DFT results

With DFT (r2SCAN), we obtain for YHf2N3 (No. 71) an average Bader charge of Y of 1.79 e, an average Bader charge of Hf of 2.10 e and an average Bader charge of N of -2.00 e.

With DFT (r2SCAN), we obtain for La2MgCu4Ga3 (No. 115) an average Bader charge of La of 1.49 e, an average Bader charge of Mg of 1.43 e, an average Bader charge of Cu of -0.79 e and an average Bader charge of Ga of -0.42 e.

Calculations on Li2ReO3 (R-3c) with DFT (r2SCAN) yield an average Bader charge of Li of 0.89 e, an average Bader charge of Re of 2.17 e and an average Bader charge of O of -1.32 e.

With r²SCAN+rVV10, we obtain for Y2AlTe (No. 63) an average Bader charge of Y of 1.54 e, an average Bader charge of Al of -1.57 e and an average Bader charge of Te of -1.51 e.